PET-OMat-S (machine-learned potential) run on Mn1 Ni4 Pd3 (space group #139) finished: volume = 12.9 Å³ per atom
rVV10 run on SnSe (stannous selenide) (space group #11) finished: shortest distance from Sn to its first shell of neighbours = 2.798 Å, longest distance from Sn to its first shell of neighbours = 2.927 Å
GGA-PBEsol run on MnCoPtAl (space group F-43m), +1% biaxial strain in the (110) plane, other dimensions held finished: magnetic moment = 1.25 μB per atom
SevenNet-0 (machine-learned potential) run on ThNF (thorium nitride fluoride) (space group #166) finished: elastic constant C44 = 41.01 GPa, Poisson's ratio (Hill average) = 0.316, longitudinal speed of sound in a polycrystal = 4.328 km/s, transverse speed of sound in a polycrystal = 2.243 km/s, elastic Debye temperature = 297.8 K
r²SCAN run on In4 La1 Rh1 Si2 (space group #123) finished: density of states within about 0.2 eV of the Fermi level = 0.291 states/eV per atom, shear modulus (Hill average) = 28.52 GPa, Young's modulus (Hill average) = 76.73 GPa, elastic constant C11 = 108.3 GPa, elastic constant C12 = 72.63 GPa, elastic constant C13 = 64.09 GPa
GGA-PBEsol run on Mg1 Se1 Te2 Zn2 (space group #156) (remark: without LO-TO splitting) finished: highest zone-center phonon = 310 cm⁻¹
HSE run on ZrAgAl (space group P-62m) finished: density of states within about 0.2 eV of the Fermi level = 0.241 states/eV per atom, shear modulus (Hill average) = 62.62 GPa, Young's modulus (Hill average) = 159.9 GPa, elastic constant C11 = 193.5 GPa, elastic constant C12 = 77.08 GPa, elastic constant C13 = 88.21 GPa
HSE06+D3(BJ) run on C10H18Br2N4S2Sn (space group #2), under 1 GPa finished: theoretical band gap = 4.54 eV
PET-OMat-S (machine-learned potential) run on Ag1 Ni1 S2 (space group #194) finished: volume = 17.9 Å³ per atom
r2SCAN+D3(BJ) run on S3 Se2 Sn3 Te1 (space group #156), biaxially strained by +0.8% in the (0001) plane (remark: doubtful: the average over energy may be far from the value at the Fermi level itself, and can even change the other way) finished: density of states within about 0.2 eV of the Fermi level = 0.130 states/eV per atom
GGA-PBEsol run on Ag2CuS2 (space group P21/c), at 16 GPa finished: density of states within about 0.2 eV of the Fermi level = 0.345 states/eV per atom
GGA-PBEsol run on Bi1 K2 S4 Y1 (space group #10) (remark: doubtful) finished: hole mass (harmonic mean over directions) = 0.865 m_e